Calculated properties

compound & space group & functional & Reuss-averaged bulk modulus B$_R$ at 300 K (ML potential) [GPa] \\
\hline
rhombohedral GaSc$_2$S$_4$ & R$\bar{3}$m, no. 166 & a learned potential, Reuss's bound at 300 K, on a structure that the potential relaxed and DFT didn't & 39.0 \\